DFT results

Q: What does rev-vdW-DF2 give for CCHCHC* on Mo(110)?
A: The shortest bond from adsorbate C to surface Mo is 2.02 Å, the longest C-C bond length within the adsorbate is 1.45 Å and the C-H bond length within the adsorbate is 1.10 Å.

Q: What does vdW-DF2 give for CO/β-Mo2N(001) (clean surface) (coverage 0.69 per nm², intact) (remark: the surface is metastable, as it has a lower form)?
A: The shortest bond from adsorbate C to surface Mo is 2.21 Å.